First-principles data

Within r2SCAN+rVV10, Pt(MeCp)Me3 adsorbed on bare monoclinic HfO2(001) (molecular adsorption, coverage 0.95 nm⁻²) (remark: partly dissociated, with a bond stretched by over 18%; the surface is metastable, as it has a lower form; a bond of the surface opens) is found to have a Bader net charge on the adsorbed molecule or its fragments of 0.08 e and a vacuum energy level shift on adsorption of -0.62 eV.

Within DFT (r2SCAN), an interstitial oxygen atom in Nb$_{4}$N$_{3}$ in I4/mmm (alternative low-energy site, O coordinated by 6 Nb, 2.07 Å from the nearest ideal Nb position) is found to have an O Bader charge of -1.39 e and an oxygen atomic volume V from Bader partitioning of 10.7 Å3.